Calculated properties

- Ba3GeO5 (space group I4/mcm): HSE06@PBE calculated band-gap energy 4.59 eV